Calculated properties

| Formula | Symmetry | Functional | Hole effective mass m$_{h}$* harmonically averaged over directions [m_0] |
|---|---|---|---|
| FrHgNaS$_{2}$ | I$\bar{4}$m2 | TPSS | 0.524 |